Simulation summary

- cubic Ag3CdNiSe4 [P-43m]: DFT (PBE) formation energy -0.07 eV per atom
- WMoS4 [P-6m2]: PBE+D3(BJ) formation energy -0.98 eV per atom
- cubic C4Nb3V [Pm-3m]: SevenNet-0 (machine-learned potential) formation energy -0.43 eV per atom
- monoclinic H2Na2OS [Pm]: DFT (PBEsol) formation energy -1.00 eV per atom
- trigonal AsBrFeNi [P3m1]: MACE-MPA-0 (machine-learned potential) formation energy -0.08 eV per atom
- Fe2SeS [Pmc21]: DFT-LDA formation energy -0.36 eV per atom
- tetragonal Ru2TiW [P4/mmm]: DFT (PBE) formation energy -0.27 eV per atom
- orthorhombic HfO8Ta3 [Cmmm]: DFT (PBEsol) formation energy -2.72 eV per atom
- rhombohedral Ni2O6PtTe [R3]: DFT (PBE) (remark: doubtful) formation energy -0.64 eV per atom
- monoclinic SSeTe6Zr4 [Pm]: rev-vdW-DF2 formation energy -0.94 eV per atom
- monoclinic Cu2GaO4Sc [C2/m]: MACE-MPA-0 (machine-learned potential) formation energy -1.96 eV per atom
- rhombohedral HgSeTe3Zn3 [R3m]: PET-OMat-S (machine-learned potential) formation energy -0.40 eV per atom
- orthorhombic Gd3O16V4Y [C222]: PBE+U formation energy -3.18 eV per atom
- tetragonal Li2S4SnZn [I-4]: vdW-DF-cx formation energy -1.08 eV per atom
- monoclinic Al4Se3Te3 [P2/m]: SevenNet-l3i5 (machine-learned potential) (remark: doubtful: it includes the strain energy of another functional's geometry) formation energy -0.57 eV per atom
- monoclinic NbO10TaV2 [Pm]: r2SCAN meta-GGA formation energy -2.67 eV per atom
- monoclinic Na2Te2Zn [P2_1/c]: WC (remark: doubtful: it includes the strain energy of another functional's geometry) formation energy -0.69 eV per atom
- hexagonal Ge3SrZn6Zr [P-6]: DFT (PBEsol) formation energy -0.29 eV per atom
- cubic CMn6Ni6 [Fd-3m]: DFT (PBE) formation energy 0.05 eV per atom
- orthorhombic AgCuNiPt [Pmmm]: DFT (PBEsol) formation energy 0.01 eV per atom
- orthorhombic CaCl2 [Pnnm]: r2SCAN meta-GGA (remark: doubtful: it includes the strain energy of another functional's geometry) formation energy -2.71 eV per atom [experiment: formation enthalpy = -796 kJ/mol, or -2.75 eV/atom (CaCl2 type)]
- trigonal HfS7SeSn3 [P3m1]: DFT-LDA (remark: doubtful: it includes the strain energy of another functional's geometry) formation energy -0.78 eV per atom
- hexagonal InMn2Sb [P-6m2]: DFT (PBE) (remark: doubtful: it includes the strain energy of another functional's geometry) formation energy 0.07 eV per atom
- orthorhombic Co2Ge6Mn3Ni [Cmmm]: MACE-MPA-0 (machine-learned potential) formation energy -0.19 eV per atom
- Ru4Co3 [R-3m]: DFT (PBEsol) formation energy 0.20 eV per atom
- Ta3Mo3Co7 [R3m]: DFT (PBEsol) (remark: doubtful: it includes the strain energy of another functional's geometry) formation energy -0.20 eV per atom
- B1 FNa: rSCAN formation energy -2.94 eV per atom [experiment: formation enthalpy = -576.6 kJ/mol (villiaumite)]
- tetragonal AlIn2N4Y [I-42m]: DFT (PBE) formation energy -0.62 eV per atom
- In2PAs [P3m1], P3m1 order with 33% unlike pairs: DFT (PBEsol) formation energy -0.21 eV per atom
- SnZnTe2 [R-3m]: PET-OMat-S (machine-learned potential) formation energy -0.24 eV per atom
- rhombohedral Li2O6OsV [R3]: LAK (remark: doubtful: it includes the strain energy of another functional's geometry) formation energy -1.99 eV per atom
- monoclinic FeMnO7V2 [C2]: DFT (PBE) formation energy -1.97 eV per atom